Calculated properties

We ran r2SCAN+rVV10 on indium replacing tantalum (In_{Ta}) in TaCo2Al (#225) (site fraction 1/8) and found that its density of states N(E) averaged over approximately EF ± 0.4 eV is 0.246 states/eV per atom, its spin polarisation of the electronic states near the Fermi level is 87.24 %, its M_tot per cell is 14 μ_B and its maximum atom-resolved spin moment is 1.143 μ_B.

We ran LDA on cobalt replacing iron (Co_{Fe}) (site 3 of 5) in Fe10O11 (#2) (site fraction 1/20) (remark: not the ground state) and found that its density of states N(E) averaged over approximately EF ± 0.4 eV is 0.769 states/eV per atom, its spin polarisation of the electronic states near the Fermi level is -51.07 %, its M_tot per cell is 82.31 μ_B and its maximum atom-resolved spin moment is 3.765 μ_B.

When Cl substituting for Se in TlAuSe (C2/m) (1 in 12) is calculated with r2SCAN (remark: doubtful: the average over energy may be far from the value at the Fermi level itself, and can even change the other way), the density of states N(E) averaged over approximately EF ± 0.4 eV is 0.116 states/eV per atom.

When Cd substituting for Al in TiFe2Al (P4/mmm) (12.5% Cd) is calculated with PBEsol, the density of states N(E) averaged over approximately EF ± 0.4 eV is 0.947 states/eV per atom, the M_tot per cell is 6.715 μ_B and the maximum atom-resolved spin moment is 0.655 μ_B.

We ran vdW-DF-cx on ordered Sr1.25Ca0.75Ni (#1) and found that its density of states N(E) averaged over approximately EF ± 0.4 eV is 0.862 states/eV per atom.

We ran r2SCAN+SOC on a neutral vacancy on the rhodium sublattice (V_{Rh}) in RhPd2Cu9 (#123) (48 atoms/cell) and found that its density of states N(E) averaged over approximately EF ± 0.4 eV is 0.482 states/eV per atom.

We ran PBEsol on a neutral vacancy on the indium sublattice (V_{In}) in MgSc2InN (#123) (30 atoms/cell) and found that its density of states N(E) averaged over approximately EF ± 0.4 eV is 0.384 states/eV per atom.

When Ir2Ni8Zn (#12) is calculated with BEEF-vdW, the density of states N(E) averaged over approximately EF ± 0.4 eV is 1.532 states/eV per atom.

When a neutral vacancy on the tin sublattice (V_{Sn}) in MgCu2SnTe4 (#111) (32 atoms/cell) is calculated with HSE06, the density of states N(E) averaged over approximately EF ± 0.4 eV is 0.376 states/eV per atom.

We ran LDA on a neutral scandium-on-indium antisite defect (Sc_{In}) (10-fold site) in Sc3Co2In4 (#174) (27 atoms/cell) and found that its density of states N(E) averaged over approximately EF ± 0.4 eV is 0.685 states/eV per atom, its spin polarisation of the electronic states near the Fermi level is -6.31 %, its M_tot per cell is 0.733 μ_B and its maximum atom-resolved spin moment is 0.300 μ_B.

We ran r2SCAN+D3(BJ) on aluminum replacing molybdenum (Al_{Mo}) (next to 5 Se and 1 Te) in NbMo3Se7Te (#1) (site fraction 1/6) and found that its density of states N(E) averaged over approximately EF ± 0.4 eV is 0.498 states/eV per atom.

When La3O8 (P-31m) is calculated with AM05+U, the density of states N(E) averaged over approximately EF ± 0.4 eV is 1.637 states/eV per atom.